Within r2SCAN, Ti2HfCN2 (space group P3m1) is found to have a lattice constant a of 3.104 Å and a lattice constant c of 7.539 Å.
Within PBE+D3(BJ), AlIn3O6 (space group Cm) (remark: doubtful: it includes the strain energy of another functional's geometry) is found to have a formation energy of -1.86 eV/atom.
Within HSE06, the (100) facet of HfZrO4 (space group I-4m2) (film 8.0 angstroms in thickness) is found to have an ionization energy of 7.80 eV.
A neutral Ba vacancy defect (Vac_Ba) (site 1 of 3) in SnZrBa3O7 (space group I4mm) (24-atom simulation cell, with respect to the elemental phases) was studied in PBE, where its formation energy equals 8.02 eV.